DFT results

Sn4AuNi2(10-11) (space group R-3m), slab thickness = 7.2 Å / r²SCAN / surface energy σ 0.79 J m-2
V(10-10) (space group Im-3m), slab thickness = 11.1 Å / rev-vdW-DF2 (remark: doubtful: it includes the strain energy of another functional's geometry) / surface energy σ 2.90 J m-2 [measured: V (bcc, Im-3m): mean surface energy 2.5 J/m²]
Ru3Nb2Ti(110) (space group P4/mmm), slab thickness = 10.7 Å / r2SCAN+SOC (remark: doubtful: it includes the strain energy of another functional's geometry) / surface energy σ 2.37 J m-2
SnGa2Au2Sr(11-20) (space group P-3m1), slab thickness = 9.0 Å / r2SCAN+SOC (remark: doubtful: it includes the strain energy of another functional's geometry) / surface energy σ 0.65 J m-2
Ga2Ni2Sr(101) (space group I4/mmm), slab thickness = 11.5 Å / PBEsol / surface energy σ 1.08 J m-2
Cs3H2F(001) (space group Immm), slab thickness = 19.6 Å / HSE06 / surface energy σ 0.21 J m-2
Sc3CoAg2 (space group Cmmm), (010) surface, 20.5 Å film / PBEsol / surface energy σ 1.40 J m-2
Al5PdY3(10-10) (space group P-62m), slab thickness = 18.1 Å / SOGGA (remark: doubtful: it includes the strain energy of another functional's geometry) / surface energy σ 1.65 J m-2